DFT results

When La$_{2}$RhAl$_{3}$ [#194] is calculated with r²SCAN, the interband imaginary permittivity ε″ at 3 eV is 15 and the interband imaginary permittivity ε″ at 5 eV is 7.2.

When LaCuAl$_{4}$ [#63] is calculated with r²SCAN, the Cu quadrupolar coupling constant C$_{Q}$ (absolute value) is 4.86 MHz and the highest-frequency Cu NQR line is 2.51 MHz.

When RuPdZnAl [#216] is calculated with r²SCAN, the interband imaginary permittivity ε″ at 0.5 eV is 17, the interband imaginary permittivity ε″ at 0.75 eV is 17, the interband imaginary permittivity ε″ at 1 eV is 17, the interband imaginary permittivity ε″ at 1.25 eV is 20, the interband imaginary permittivity ε″ at 1.5 eV is 22 and the interband imaginary permittivity ε″ at 2 eV is 14.

We ran r2SCAN+rVV10 on Na$_{2}$CuSb$_{2}$ [#12] and found that its Cu–Sb nearest-neighbor distance is 2.60 Å and its Na–Sb nearest-neighbor distance is 3.13 Å.

We ran r²SCAN on Sc$_{2}$NiPd [#123] and found that its C11 is 172 GPa, its C12 is 88.3 GPa, its C13 is 94.3 GPa, its C33 is 171 GPa, its C44 is 46.5 GPa and its C66 is 47.6 GPa.

When Cs3Tl3PbCl8 [R-3m] is calculated with r²SCAN, the r2SCAN band gap before spin-orbit correction is 3.89 eV.

When Tl$_{2}$CeU$_{2}$Se$_{6}$ [#12] is calculated with r2SCAN+rVV10, the modulus of the Ce atomic spin moment with SO coupling is 1.03 μB, the modulus of the U atomic spin moment with SO coupling is 2.20 μB and the spin contribution to the total magnetic moment with SOC is 5.75 μB per formula unit.

We ran r2SCAN+rVV10 shifted to the HSE06 gap on Ca$_{6}$P$_{3}$N [#148] and found that its theoretical E$_{onset}$ − E$_{g}$ is 0.26 eV, its threshold energy for direct absorption of 10 per micrometer is 2.67 eV, its optical absorption coefficient for vertical transitions at a wavelength of 589 nm is 0.00 per μm and its ideal solar cell efficiency for a 0.5 μm thick absorber with direct absorption only is 14.2 %.

We ran r²SCAN on Sr$_{2}$PtGa$_{3}$Al$_{4}$ [#115] and found that its interband imaginary permittivity ε″ at 3 eV is 19 and its interband imaginary permittivity ε″ at 5 eV is 5.8.

When Zn$_{5}$Ga$_{2}$Al [#55] is calculated with r²SCAN, the reflectance at a wavelength of 450 nm is 87 %, the reflectance at a wavelength of 550 nm is 83 %, the reflectance at a wavelength of 633 nm is 79 % and the reflectance at a wavelength of 650 nm is 79 %.

We ran r²SCAN on Li$_{2}$SrHgF$_{8}$ [#2] and found that its electron mass 20° off the [10$\bar{1}$] direction is 7.8 m0 and its electron effective mass m$_{e}$* (14° off the b-axis) is 24 m0.

When AgHgS [#12] is calculated with r2SCAN+rVV10, the cell volume per atom is 23.0 Å^3/atom.

When Ni$_{2}$AsS$_{2}$ [#194] is calculated with HSE06, the theoretical bandgap energy is 0.00 eV.

We ran HSE06 on Mn$_{2}$AsO$_{6}$ [#150] and found that its theoretical direct gap E$_{g}$^dir is 0.84 eV.

We ran r2SCAN+U on MnSO$_{4}$ [#15] and found that its enthalpy of formation is -1.76 eV atom⁻¹. As measured, MnSO4 (Cmcm) has a formation enthalpy of -254.6 kcal/mol (298 K, evaluated from literature data).

When Hf$_{3}$TiO$_{8}$ [#2] is calculated with r²SCAN, the electric field gradient V$_{zz}$ at Ti is 2.96 ×10²¹ V/m², the asymmetry parameter η of the Ti EFG tensor is 0.28, the Ti quadrupolar coupling constant C$_{Q}$ (absolute value) is 17.7 MHz and the highest-frequency Ti NQR line is 3.76 MHz.

We ran r²SCAN on Sc4Pd2Cu [R-3m] and found that its L* is 72, its CIELAB a* (+ red, − green) is 1, its colour coordinate b* is 21 and its CIELAB chroma C* is 21.

We ran r2SCAN+rVV10 shifted to the HSE06 gap on BiTeBr [#186] and found that its theoretical E$_{onset}$ − E$_{g}$ is 0.25 eV, its threshold energy for direct absorption of 10 per micrometer is 2.53 eV, its optical absorption coefficient for vertical transitions at a wavelength of 589 nm is 1.4 per μm and its ideal solar cell efficiency for a 0.5 μm thick absorber with direct absorption only is 21.6 %.

When TaNb$_{2}$Sn [#123] is calculated with r²SCAN, the DOS at the Fermi level is 0.69 per eV per atom.

We ran r2SCAN + spin-orbit coupling on Ca$_{2}$TiGeO$_{6}$ [#123] and found that its spin splitting of the valence band is 0.00 meV, its coefficient α of the SOC-induced valence-band spin splitting is 0.00 eV Å, its energy separation of the spin-split conduction bands is 0.00 meV and its CB spin-splitting coefficient α is 0.00 eV Å.

We ran r2SCAN+rVV10 shifted to the HSE06 gap on Cs$_{2}$TlI$_{3}$ [#71] and found that its zero-frequency electronic refractive index is 1.89, its electronic contribution to the dielectric constant is 3.56, its index of refraction n for 589 nm light is 1.96, its Δn (long-wavelength limit) is 0.018, its Δn at 589 nm is 0.024 and its V$_{d}$ is 17.

When Ti$_{2}$NiPdCu$_{2}$Al$_{2}$ [#115] is calculated with r²SCAN, the plasma energy ħω_p is 3.16 eV, the root mean square (RMS) electron velocity on the Fermi surface is 3.46 ×10⁵ m/s, the interconnect figure of merit ρλ is 17.8 ×10⁻¹⁶ Ω m², the lowest Drude plasma frequency is 3.13 eV, the maximum plasma frequency is 3.18 eV and the resistivity × MFP along the best axis is 17.5 ×10⁻¹⁶ Ω m².

We ran r²SCAN on CaScS2F [P4/nmm] and found that its ΔE(VB1–VB2) is 0.00 eV.

We ran r²SCAN on Ti$_{2}$VAl [#123] and found that its bare conduction-electron plasma energy E$_{p}$ is 2.80 eV, its minimum Drude plasma frequency over polarization directions is 2.31 eV, its ħω of the lowest plasmon is 16.71 eV, its solar absorptance of an opaque sample is 45 %, its light transmittance τ$_{v}$ of a 10 nm layer is 17 % and its width of the hyperbolic region is 0.00 eV.

When Dy6Ni2Ga [Immm] is calculated with r²SCAN, the shear modulus is 24.8 GPa, the E-modulus is 65.7 GPa, the Poisson coefficient is 0.32, the density is 8.88 g/cm^3, the bulk modulus (K) is 61.6 GPa and the Ranganathan–Ostoja-Starzewski anisotropy index is 0.15.

When La2Ni4PtGe3 [P-4m2] is calculated with r²SCAN, the K$_{0}$ is 127 GPa.

When Sr$_{2}$Mg$_{5}$Zn$_{12}$ [#166] is calculated with r²SCAN, the minimum Zn–Zn interatomic distance is 2.62 Å, the Mg–Zn nearest-neighbor distance is 2.72 Å, the minimum Mg–Mg interatomic distance is 2.78 Å and the Sr–Zn nearest-neighbor distance is 3.29 Å.

When MoNi3Pd3 [P63/m] is calculated with r²SCAN, the 4d-projected electron count per Mo site in the occupied bands is 5.2, the Mo 4d-band center vs. E$_{F}$ (occupied states) is -3.32 eV, the 3d-projected electron count per Ni site in the occupied bands is 8.8, the Ni 3d-band center vs. E$_{F}$ (occupied states) is -1.84 eV, the 4d-projected electron count per Pd site in the occupied bands is 9.3 and the Pd 4d-band center vs. E$_{F}$ (occupied states) is -3.41 eV.

When Zr$_{2}$AlSn$_{3}$ [#38] is calculated with r²SCAN, the enthalpy of formation is -0.46 eV atom⁻¹.

We ran r²SCAN on SrCa2Cu [P4/mmm] and found that its mean Bader charge on copper atoms is -1.89 e.

We ran r²SCAN on WNi$_{6}$Au [#123] and found that its Bader volume averaged over W sites is 13.2 Å3, its Bader volume averaged over Ni sites is 10.8 Å3 and its Bader volume averaged over Au sites is 17.0 Å3.

When YNbGe [P4/nmm] is calculated with r²SCAN, the relative change in magnetic moment per unit volumetric strain, (dM/M)/(dV/V) is 0.04 and the bulk modulus (K) is 106 GPa.